First-principles data

Si-Si bond cleavage in SiF<sub>3</sub>-SiH<sub>2</sub>PH<sub>2</sub> by HF<sub>2</sub>⁻ in aqueous solution (P-doped Si cluster model), associative pathway, 3 additional explicit waters, etchant concentration 1 mol/L / DLPNO-CCSD(T)/CBS//B3LYP-D4 plus ωB97M-V/SMD solvation (remark: this method missed its lab check) / Gibbs free energy of the first intermediate (adduct) relative to the separated reactants at 25 °C -11.8 kJ/mol / ΔG(TS2, Si–F formation + H transfer) vs. separated reactants at 25 °C 16.6 kJ/mol / Gibbs free energy change from the separated reactants to the second intermediate, an adduct, at 25 °C 6.8 kJ/mol / ΔG<sub>rel</sub>(TS3) vs. separated reactants, Si-Si dissociation, 25 °C 47.9 kJ/mol / relative free energy ΔG of the bond-cleaved intermediate Int3 bearing a new group on the centre at 25 °C (separated reactants taken as zero) 26.1 kJ/mol / G(product complex) − G(separated reactants) at 25 °C -148.8 kJ/mol